DFT results

According to HSE06, Na5Li3S4 (space group Pm) has a mean distance from Li to its 3 nearest neighbours of 2.482 Å and a mean distance from Na to its 3 nearest neighbours of 2.792 Å.